formula; case; theory; remark; proportion of Ta 6s character in the vertically ionised molecular orbital [%]; proportion of Ta 5d character in the vertically ionised molecular orbital [%]; rms radius of the orbital vacated by ionization without geometry relaxation [angstrom]
gaseous TaF(NH2); name: amidofluorotantalum; ωB97M-V//ωB97X-D3(BJ); a ground state's spin is unsure; 62; 33; 1.7